half-Heusler VRuSb (1 1 0), d_slab = 8.4 Å by HSE06 hybrid DFT (remark: doubtful: it includes the strain energy of another functional's geometry) -> specific surface energy 1.86 J/m2